Calculated properties

Crystal & Space group & Case & Functional & Result \\
\hline
Rb$_{2}$AgPSe$_{4}$ & P$\bar{1}$ & - & r2SCAN+rVV10 & heat of formation -0.8 eV per atom \\
Pa$_{6}$CBr$_{15}$ & Im$\bar{3}$m & - & r2SCAN+rVV10 & nearest-neighbour bond length d(Pa–C) 2.52 Å; nearest-neighbour bond length d(Pa–Br) 2.85 Å \\
MgNiCu2 & I4/mmm & - & r²SCAN & Ni 3d projected DOS at the Fermi level (states/eV per Ni atom) 0.60; Cu 3d projected DOS at the Fermi level (states/eV per Cu atom) 0.095 \\
AcCuSbH & P3m1 & - & r2SCAN shifted to the HSE06 gap & calculated absorption onset relative to the band gap 0.89 eV; lowest photon energy with direct absorption coefficient α$_{dir}$ ≥ 10 μm⁻¹ 2.01 eV; α at 589 nm (direct transitions only) 29 per μm; ideal solar cell efficiency for a 0.5 μm thick absorber with direct absorption only 10.4 % \\
FeThBr6 & C2/c & - & r2SCAN+U+rVV10 & effective electron mass in the a direction 9.2 m_0; electron mass parallel to the b-axis 41 m_0 \\
Zr$_{4}$Se$_{5}$S & C2/m & - & r²SCAN & nearest-neighbour bond length d(Zr–S) 2.52 Å; nearest-neighbour bond length d(Zr–Se) 2.67 Å \\
Cu$_{2}$PdTe$_{2}$Se & C2/m & - & r²SCAN & Im ε$_{inter}$ at ħω = 3 eV 4.1; Im ε$_{inter}$ at ħω = 5 eV 6.5 \\
B11 ZrAg & - & - & r²SCAN & Im ε$_{inter}$ at ħω = 0.5 eV 55; Im ε$_{inter}$ at ħω = 0.75 eV 37; Im ε$_{inter}$ at ħω = 1 eV 33; Im ε$_{inter}$ at ħω = 1.25 eV 31; Im ε$_{inter}$ at ħω = 1.5 eV 26; Im ε$_{inter}$ at ħω = 2 eV 26 \\
SrLaIr2Ge4 & Amm2 & 193Ir Mössbauer spectrum & r²SCAN & average isomer shift relative to Ir metal 0.53 mm/s \\
TlMn(BO$_{3}$)$_{2}$ & P$\bar{1}$ & - & r2SCAN+U & energy separation to the next valence band of the same spin 0.76 eV \\
V$_{5}$Rh$_{4}$Ir & P4/mmm & - & r²SCAN & ρλ figure of merit along the worst transport axis 9.67 ×10⁻¹⁶ Ω m² \\
MgMnSnO$_{4}$ & Imma & - & r2SCAN+U & formation energy relative to the convex hull 0.0 meV atom⁻¹; D$_{calc}$ 5.17 g cm⁻³; energy of formation including the spin-orbit interaction -2.306 eV per atom \\